Computed values

| Crystal | Space group | Functional | Bulk modulus K [GPa] |
|---|---|---|---|
| AuVTi2 | Ama2, No. 40 | PET-OMat-S (machine-learned potential) | 142 |
| VMoP2 | P63/mmc | DFT-PBEsol | 213 |